| crystal | space group | system | functional | remark | result | expt. |
|---|---|---|---|---|---|---|
| rhombohedral ordered CdSe₀.₅S₀.₅ | R3m | - | LDA | - | calculated E_g 0.32 eV | - |
| In2GaSb2As | Cm | (010) surface, 4.5 Å film | PBE+D3(BJ) | doubtful: it includes the strain energy of another functional's geometry | surface energy σ 0.52 J/m2 | - |
| hexagonal NiAl₇ (112̄0) | P6̄m2 | 5.7 Å film | PBEsol | - | average nearest-neighbor distance ⟨d_NN⟩ 2.561 Å; film thickness (nucleus to nucleus) 4.126 Å; smallest interatomic separation 2.328 Å | - |
| InGaAl2O6 | R3 | - | PBEsol | - | volume 10.3 Å³ per atom | - |
| Zn2VAsO7 | Cm | N substituting for O (site 3 of 5), 1 in 21 | PBE | doubtful: it includes the strain energy of another functional's geometry | energy of substitution 4.44 eV | - |
| rhombohedral HfZrTiSe₆ | R3 | atomically thin sheet, 1 layer | LDA | - | DOS within ~0.2 eV of E_F 0.148 states/eV per atom | - |
| Ti2NbVO8 | Immm | - | LAK | - | maximum site-projected spin moment 1.719 μB | - |
| rock-salt NaF (001) | - | 11.4 Å film | r2SCAN | - | average nearest-neighbor distance ⟨d_NN⟩ 2.283 Å; film thickness (nucleus to nucleus) 9.168 Å; smallest interatomic separation 2.278 Å | - |
| orthorhombic-I HfO₂ (001) | - | 5.0 Å film | vdW-DF-C09 | - | EA 4.13 eV | HfO2 (phase not stated): electron affinity 2.5 eV |
| rhombohedral TaS₂ | R3̄m | atomically thin sheet, 5 layers | PBE+D3(BJ) | - | DOS within ~0.2 eV of E_F 0.478 states/eV per atom | - |
| IrMn | P4/mmm | (110) surface, 3.7 Å film | PET-OMat-S (machine-learned potential) | - | surface energy σ 2.51 J/m2 | - |
| TiRuNb2O8 | C222 | - | PBE | doubtful | DOS within ~0.4 eV of E_F 0.128 states/eV per atom | - |
| tetragonal Sr₂ZrTiO₆ | P4/mmm | - | optB88-vdW | - | calculated E_g 2.38 eV | - |
| orthorhombic HfNbW₂O₈ | Pmmm | - | PBEsol | - | density 9.162 g/cm3; average nearest-neighbor distance ⟨d_NN⟩ 2.004 Å; lattice parameter a 2.861 Å; unit cell dimension b 6.915 Å; lattice parameter c 7.028 Å; mean separation ⟨d⟩ between niobium and its 6 closest neighbors 2.068 Å | - |
| ScHf2C3 | P-3m1 | neutral Hf vacancy, 24-atom cell | PBEsol | - | DOS within ~0.4 eV of E_F 0.458 states/eV per atom | - |
| rhombohedral Ga₄P₂AsSb | R3m | - | MACE-MPA-0 (machine-learned potential) | - | formation energy per atom -0.30 eV/atom | - |
| rhombohedral GaAl₃As₃Bi (112̄0) | R3m | 4.1 Å film | r2SCAN | - | valence band maximum below the vacuum level 5.50 eV | - |
| tetragonal Mn₂FeCo | P4mm | - | PBE | - | lattice parameter a 2.814 Å; lattice parameter c 5.779 Å | - |
| tetragonal Ti₂CTe₂ | I4/mmm | - | LDA | doubtful: it includes the strain energy of another functional's geometry | formation energy per atom -0.43 eV/atom | - |
| BN | P-6m2 | sheet, 3 layers | HSE06 | - | EA 0.84 eV | BN (cubic, F-43m): electron affinity -0.3 eV |
| TaMnSi4 | C2/m | (100) surface, 15.6 Å film | PBEsol | - | vacuum work function 4.80 eV | - |
| cubic Li₂AgSn (110) | F4̄3m | 7.0 Å film | PBE | - | average nearest-neighbor distance ⟨d_NN⟩ 2.734 Å; film thickness (nucleus to nucleus) 5.059 Å; smallest interatomic separation 2.666 Å | - |
| NiSi | - | slab cut parallel to the (100) plane, about 10 Å thick, with Al for the outermost Si | LDA | - | DOS within ~0.2 eV of E_F 0.434 states/eV per atom | - |
| cubic ZrOSe (001) | P2₁3 | 5.8 Å film | HSE03 | - | calculated E_g 2.52 eV | - |